DFT results

| formula | space group | theory | surface energy σ [J/m^2] |
|---|---|---|---|
| YFe$_{5}$B$_{2}$(010) surface | Immm | r2SCAN | 2.27 |
| Ti$_{4}$V$_{3}$(0001) surface | R$\bar{3}$m | PBEsol | 2.15 |